According to AM05, AgNiSeTe (space group R3m) (at 12 GPa) has a volume per atom of 17.1 A^3/atom.